{"formula": "Li₂SnF₆", "sg": "P-31m", "xc": "DFT-r2SCAN", "n-type DOS effective mass [m₀]": 0.81, "conduction-band effective DOS at 300 K [cm^-3]": 1.8e+19, "effective hole mass [m₀]": 12, "m_dh* [m₀]": 25, "valence-band effective DOS at 300 K [cm^-3]": 3.1e+21, "energy spacing of the two uppermost valence bands [eV]": 0.00}